Formula & Case & Theory & Remark & Result \\
\hline
α-cristobalite SiO$_2$(101) slab with single (Q3) silanols at a coverage of 4.9 nm⁻² & Si atom (in C2H7NSi; bonded to H and N, and to O of the surface) of the adsorbed product of the step O-SiH(NMe2)2* + H → O-SiH(NMe2)* + HNMe2 (earlier: SiH(NMe2)3 binds at O-H and loses NMe2 as HNMe2), surface coverage 0.61 nm⁻² & PBEsol ΔSCF on r2SCAN+rVV10 geometries & its lab check passed, but had no case like this; the product may have lower forms & Si 2p3/2 binding energy (referenced to the vacuum level of the adsorbate-free surface, calibrated to one measured line) 107.61 eV; Si 2p3/2 binding energy shift relative to the substrate peak -0.80 eV \\
clean (100) surface of silicon with p(2×2) ordering of buckled dimers & surface Si atom (bonded to 3 Si, and to Hf of the adsorbate; 0.2 Å below the adsorbate-free surface's top heavy atom) beside intact adsorbed HfCp(NMe2)3, surface coverage 0.85 nm⁻² & HSE06 ΔSCF on r2SCAN+rVV10 geometries & its lab check passed, but had no case like this; partly dissociated, with a bond stretched by over 18% & Si 2p3/2 binding energy (referenced to the vacuum level of the adsorbate-free surface, calibrated to one measured line) 103.63 eV; Si 2p3/2 binding energy shift relative to the substrate peak -0.66 eV \\
clean (010) face of orthorhombic NiSi (Pnma, shortest axis b) & surface Si atom (bonded to 4 Ni and Si, and to C of the adsorbate; 0.2 Å above the adsorbate-free surface's top heavy atom; one of 2 alike) beside intact adsorbed C2H2, surface coverage 0.89 nm⁻² & r2SCAN ΔSCF on r2SCAN+rVV10 geometries & its lab check passed, but had no case like this; the thin slab distorts; the surface is metastable, as it has a lower form & Si 2p3/2 BE (vs. E$_F$, one-point calibration to experiment) 99.21 eV; Si 2p3/2 binding energy shift relative to the substrate peak -0.36 eV; initial-state contribution to the Si 2p3/2 core-level shift relative to the substrate peak -0.48 eV; Si 2p3/2 final-state shift vs. the substrate line 0.12 eV \\
bare (0001) β-Si$_3$N$_4$ & surface Si atom (bonded to 3 N, and to Cl of the adsorbate; 0.2 Å below the adsorbate-free surface's top heavy atom) beside the adsorbed product of the step HfCl4 → HfCl3* + Cl*, surface coverage 0.67 nm⁻² & HSE06 ΔSCF on r2SCAN+rVV10 geometries & its lab check passed, but had no case like this; the surface is metastable, as it has a lower form; the product may have lower forms & Si 2p3/2 binding energy (referenced to the vacuum level of the adsorbate-free surface, calibrated to one measured line) 106.53 eV; Si 2p3/2 binding energy shift relative to the substrate peak -0.28 eV \\